Computed values

Q: What does PBE0-D3(BJ) give for the gas-phase reaction CuEt → CuH + C2H4 (remark: not checked against measurements)?
A: The heat of reaction at 298 K (ΔH, negative if exothermic) is 115.7 kJ/mol and the entropy of reaction, ΔS_rxn (T = 298 K, P = 1 bar) is 127 J/(mol K).

Q: What does r2SCAN+rVV10 give for polar orthorhombic (Pca21) Hf0.5Zr0.5O2 with Y on 12.5% of the cation sites and Ta on 12.5% of the cation sites (stress-free, one quasi-random Hf12Zr12Y4Ta4O64 cell, lowest unconstrained path found for polarization reversal in 32 formula units)?
A: The transition-state volume per cation is 34.17 Å^3 and the computed energy band gap (at the transition state) is 4.3 eV.

Task: estimate the DFT-PBEsol result for an isolated Cu adatom on Ru(0001) with 25% Mg in the top layer (remark: not checked against measurements; the added element's arrangement is assumed).
Answer: lowest hopping diffusion barrier 0.680 eV

Q: What does DFT-r2SCAN give for an O atom (bonded to 3 In; to 3 In and 1 Ga without the defect; 1.45 Å from the defect) at interstitial H (charge -1; as a hydroxyl; nearest metals Ga at 2.4 Å, In at 2.7 Å, In at 2.7 Å, In at 2.8 Å and In at 2.8 Å) in amorphous oxide with a metal composition of In:Ga:Zn = 2:1:1 (remark: such values missed their lab check; a learned potential made the glass; metals trap two of the electrons, and in HSE06 such forms are almost never as stable as charge +1)?
A: The electric quadrupole coupling constant C_Q of the O-17 nucleus is 3.47 MHz and the quadrupolar asymmetry is 0.55.

Task: estimate the transition-state theory on rev-vdW-DF2//r2SCAN+rVV10 result for the reaction [C2H2N3]* + Hf(NMe2)4 → NMe2* + [C2H2N3]Hf(NMe2)3 (Hf(NMe2)4 = tetrakis(dimethylamido)hafnium) at a full inhibitor layer of 1,2,4-triazole (bound by triazole + NH2* → C2H2N3* + NH3; 3.4 per nm²), less one molecule per cell, on a-Si3N4 surface bearing 4.3 NH2 groups and 4.3 NH groups per nm² (lateral cell area 1.16 nm², under 10 Pa of gas) (remark: not checked against measurements; its edge-sharing tetrahedra may be unusually reactive; one patch of a glass that a learned potential made; the slab has a lower form; with estimated vibrations).
Answer: log₁₀ of the net reaction rate per surface site (s⁻¹) at 150 °C, side reactions ignored -16.6, log₁₀ of the net reaction rate per surface site (s⁻¹) at 250 °C, side reactions ignored -14.5 and log₁₀ of the net reaction rate per surface site (s⁻¹) at 350 °C, side reactions ignored -13.0

Q: What does r2SCAN+rVV10 give for the etch step (*O)2SiF2 + H2O(g) → (*O)SiF2(OH) + *OH (H2O breaking the Si-O back bond; once the site has reacted with 1 HF) on amorphous SiO2 with 4.1 OH per nm² (at a site where one Si atom starts bonded to F at 1.57, F at 1.57, O at 1.61, O at 1.61 Å, 1.45 nm² cell) (remark: one patch of a glass that a learned potential made; one site of one small amorphous model; the surface is metastable, as it has a lower form)?
A: The interatomic Si-O distance in the activated complex (bond made by the reaction) is 1.74 Å, the interatomic O-H distance in the activated complex (bond made by the reaction) is 1.27 Å, the r(O-H) at the TS, bond broken is 1.17 Å, the r(Si-O) at the TS, bond broken is 1.91 Å and the lower bound on ν‡, the imaginary frequency at the saddle point is 1048 cm-1.

Task: estimate the r2SCAN+rVV10 result for a rearranged form of bare monoclinic HfO2(001), after adsorbing 5.7 HBr per nm² (1.05 nm² cell) (remark: a rebuilt layer, which a real surface needn't reach).
Answer: mean atoms-in-molecules (AIM) charge by Bader partitioning for added Br with Hf coordination number 2 -0.66 e and mean Br-Hf bond length for added Br bonded to 2 Hf 2.856 Å

Q: What does DD-PBE0 on HSE06 geometries give for substitutional N on the O site in cubic yttria (space group Ia-3) (charge +2, spin 1/2, about C1 symmetry, nucleus: Y with 5 O at 2.20 to 2.27 Å and 1 N at 2.30 Å, 2.3 Å from the atom with the most spin) (remark: the isotropic part lacks core polarization)?
A: The isotropic hyperfine constant a of yttrium-89 is 5.17 MHz and the axial component b of the ⁸⁹Y hyperfine tensor (where A∥ = a + 2b) is 0.29 MHz.

Task: estimate the DFT-r2SCAN result for an In atom (with a share of the trapped electrons; neighbours O at 2.15, 2.16, 2.35 and 2.35 Å; nearest metal Zn at 2.96 Å; 1.63 Å from the defect) at an O vacancy holding one H (charge -1; as H on metal; the missing O was bonded to 1 Ga and 2 Zn; nearest metals In at 1.6 Å, In at 1.8 Å, Zn at 1.9 Å, Zn at 3.5 Å and In at 3.6 Å) in amorphous oxide with a metal composition of In:Ga:Zn = 5:1:3 (remark: such values missed their lab check, which had only other elements; a learned potential made the glass; it may ionize in a larger cell; metals trap two of the electrons, and in HSE06 such forms are almost never as stable as charge +1).
Answer: ¹¹⁵In nuclear quadrupole coupling constant (C_Q) 155 MHz and quadrupolar asymmetry 0.39

Q: What does PBEsol ΔSCF on r2SCAN+rVV10 geometries give for a C atom (in C9H17N2Zr; bonded to 3 H and N; one of 4 alike) of reacted ZrCp(NMe2)3 (split into C9H17N2Zr (on O and Zn) and C2H6N (on Ga)) on clean amorphous InGaZnO4 (areal coverage of 0.86 per square nanometer) (remark: its lab check passed, but had no case like this; one small patch, and a learned potential made the glass; other products may be lower)?
A: The E_B(C 1s) (adsorbate-free surface E_vac = 0, calibrated to one experimental line) is 291.45 eV.

Task: estimate the ωB97X-D3(BJ) result for the transition state of the gas-phase reaction MoH2Cp2 + Si(OH)(NH2)3 → MoH2(OSi(NH2)3)Cp + CpH (singlet path; second reactant: a molecular model of a silanol on nitride; surface modeled: silicon nitride).
Answer: magnitude of the imaginary vibrational frequency 1343 cm-1 and Hirshfeld charge of the first reactant fragment 0.14 e

Task: estimate the DFT (LDA) result for polar orthorhombic HfO2 (space group 29) with a cation-site Ce fraction of 6.25% (film orientation (111), biaxial strain +1%, one Hf30Ce2O64 SQS, switching path: uniform, polar ↔ spacer layer swap) (remark: not checked against measurements).
Answer: total energy change on polarization reversal with the dopant configuration frozen 0.0 meV per formula unit and half of the polarisation reversal 2P_s along the c-axis 52.0 μC cm⁻²

Q: What does PBE0-D3(BJ)//ωB97X-D3(BJ) give for the gas-phase dissociative ionization e⁻ + Si2H5(NiPr2) → SiH3SiH2NCH(CH3)2⁺ (rearranged) + iPr + 2 e⁻ (parent molecule: (diisopropylamino)disilane) (remark: not checked against measurements)?
A: The reaction threshold energy from thermochemistry at 0 K is 7.89 eV.

Q: What does ωB97M-V//r2SCAN+rVV10 give for the reaction AlCH3(g) + H* → AlH(CH3)* (insertion in a surface bond) at a surface Si atom at a step's edge on hydrogen-terminated 4H-SiC (000-1) with bilayer-height steps (lateral cell area of 2.62 nm²) (remark: not checked against measurements)?
A: The reactant adsorption energy (negative if bound) is -0.44 eV and the reaction energy relative to the separated reactants is -1.04 eV.

Q: What does r2SCAN+rVV10 give for the reaction RuO4 → RuO3* + O* on clean platinum (111) surface (slab cell with a surface area of 1.07 nm²) (remark: this method missed its lab check on barriers; a structure isn't fully relaxed)?
A: The activation energy E_a referenced to the adsorbed state is 0.60 eV.

Task: estimate the LAK on r2SCAN geometries result for a Zn atom (bonded to 4 O; 3.80 Å from the defect) at an O vacancy (charge +2; the missing O was bonded to 2 Ga and 2 Zn; nearest metals Ga at 1.8 Å, Ga at 2.4 Å, Zn at 2.5 Å, Zn at 2.8 Å and Zn at 2.8 Å) in amorphous Ga-Zn oxide (Ga:Zn = 1:1) (remark: such values missed their lab check; a learned potential made the glass; includes a lasting rearrangement of the glass).
Answer: C_Q (e²qQ/h) of ⁶⁷Zn -22.5 MHz

Q: What does DFT-r2SCAN give for diffusion of the Cu vacancy along the metastable form of the coincidence interface of Al-terminated θ-CuAl2(001) with N-terminated WC-type TaN(0001) (3:15 surface unit cells, twist angle 15°, in-plane strain in TaN of 0.1% and -3.7%) (remark: this method missed its lab check; an idealized interface; the clean interface may be only metastable; a lower structure may exist)?
A: The defect formation energy at the boundary minus that of the same defect in bulk CuAl2 is -0.99 eV.

Task: estimate the scalar-relativistic r2SCAN result for a neutral Be atom interacting with a neutral Hg atom in vacuum (lowest electronic state identified).
Answer: energy difference ΔE between the second-lowest and lowest electronic configurations found at a separation of 2.2 Å 0.93 eV

Q: What does HSE06 on r2SCAN geometries give for Si on In's site at the In core of the 90° Shockley partial in InP (space group F-43m) (Burgers vector 1/6⟨112⟩, line along ⟨110⟩, glide plane (111), core structure: glide set, with the double-period reconstruction, one defect per 16.7 Å of line) (remark: the same calculation in r2SCAN missed its lab check in Si; includes the potential of a charged line, which depends on the cell)?
A: The E_b to the dislocation (q = +1, E_b > 0 attractive) is 0.72 eV.

Q: What does HSE06 ΔSCF on r2SCAN+rVV10 geometries give for an N atom (in C2H6N; bonded to 2 C, and to Ga of the surface) of the adsorbed product of the step SiMe3(NMe2) → SiMe3* + NMe2* on bare GaN(10-10) (coverage 1.01 per nm²) (remark: not checked against measurements; the product may have lower forms)?
A: The N 1s binding energy shift vs. N bound to 2 C and Si in gas-phase DMATMS is -1.53 eV.

Q: What does harmonic transition-state theory on optB88-vdW//rev-vdW-DF2 give for SiCl3OCH(CH2N(CH3)2)(CH3)* → SiCl2OCH(CH2N(CH3)2)(CH3)* + Cl* on the Ni-terminated δ-Ni2Si(100) surface (b < a < c) (remark: the same calculation in rev-vdW-DF2 missed its lab check on barriers; it probably has a faster way to split; DFT didn't follow the whole path)?
A: The log10 of the forward rate coefficient in s⁻¹ at 200 °C is 8.4, the log10 of the forward rate coefficient in s⁻¹ at 300 °C is 9.0, the log10 of the forward rate coefficient in s⁻¹ at 400 °C is 9.5, the log10(k_rev/s⁻¹) at 300 °C, per site at unit coverages is -1.9 and the log10 of the reactive sticking coefficient at 300 °C is 0.0.

Task: estimate the DFT-r2SCAN result for the bcc Mo(110) / 15.5 O atoms per nm² / fcc Cu(111) junction (listed from the bottom up, matched at 11:14 surface cells, strained by up to 1.7%, each crystal's close-packed rows turned from the last one's by 4°) (remark: an idealized interface).
Answer: mean Bader net charge q of the O atoms in the interfacial layer -1.13 e, smallest distance between an oxygen atom and any copper atom 1.96 Å and smallest distance between an oxygen atom and any molybdenum atom 2.01 Å

Task: estimate the r2SCAN+rVV10 result for the band of the O-H stretch of OH bonded to Si (one mode per cell) at the reacting site before the step O-H* + SiMe3(NMe2) → O-SiMe3* + HNMe2 on fully passivated Si(100)-2×1 with one OH on each dimer atom along one side of the row and one H on each along the other (A_cell = 1.2 nm²) (remark: not checked against measurements; this method's intensities are noisy on Si and Ge, and weak ones by twofold or more).
Answer: infrared intensity I_⊥ (per cell, field perpendicular to the surface plane) 17 km/mol

Q: What does DFT-r2SCAN give for the Ag interstitial in cubic cobalt disilicide (space group Fm-3m) (remark: not checked against measurements; it pushes an atom of Co off its site)?
A: The dissolution energy of Ag, referenced to bulk Ag is 2.37 eV.